First-principles data

At the rev-vdW-DF2 level, CaIn2F4 (I4/mmm) shows a net magnetization of 0.0 μ_B/atom.
According to r2SCAN, Ga4Co2Er3 (P-6) (remark: 4f moments left out; the magnetic order is undecided) has a net magnetization of 0.1 μ_B/atom.
At the r2SCAN level, Rh6Ti2B (Fm-3m) shows a net magnetization of 0.0 μ_B/atom.
At the r2SCAN+U level, tetragonal barium molybdate shows a net magnetization of 0.0 μ_B/atom.
At the r2SCAN+rVV10 level, InZn2AgTe4 (I-4) shows a net magnetization of 0.0 μ_B/atom.
At the r2SCAN level, RuCo3La2Ge4 (P-4m2) shows a net magnetization of 0.0 μ_B/atom.
At the r2SCAN+rVV10 level, ScO(OH) (Pmn21) shows a net magnetization of 0.0 μ_B/atom.
At the r2SCAN level, BaAg3Al2 (Cmcm) shows a net magnetization of 0.0 μ_B/atom.